Computed values

rev-vdW-DF2 run on the transition state for diffusion of C into the Al/Ru-terminated RuAl(110) surface, 1.3 C atoms/nm², between its most stable site up to 2.15 Å deep and that 2.15 to 4.3 Å deep finished: Δz of C from the topmost clean-surface atoms (positive outward) = -2.81 Å, shortest C–Ru distance = 1.83 Å, shortest C–Al distance = 1.89 Å, partial charge on C from Bader analysis = -1.15 e